[r²SCAN] In6Al [C2/m], (100) surface, 5.8 Å film: mean density of states in a window of roughly ±0.2 eV centred on E_F = 0.462 states/eV per atom
[r²SCAN] WSSe, bismuth at the selenium position (Bi_Se) in a sheet, 14.3% Bi: thickness between the outermost atoms = 3.727 Å, mean dopant-site bond length (CN = 3) = 2.883 Å, ΔA_atom/A_atom = 0.173 %